{"formula": "Sn2Ge4Te3S3", "sg": "#6", "xc": "TM", "remark": "doubtful: it includes the strain energy of another functional's geometry", "E_mix (ref. SnGe2Te3 and SnGe2S3, both P21/m) [meV atom⁻¹]": 17.27}